formula, space group, case, functional, cleavage energy [J m-2]
1T-titanium ditelluride, #164, "two-dimensional crystal, 2-layer-thick film", LDA, 0.45